When La3SnN2 (space group I4/mmm) is calculated with MACE-MPA-0 (machine-learned potential), the ΔH_f is -1.2 eV atom⁻¹.